GGA-PBEsol gives the (101̄0) surface plane of alpha-Hf (10.9 Å thick) a work function of 4.0 eV. When Hf (hcp, P63/mmc) is measured, the work function is 3.9 eV (photoemission).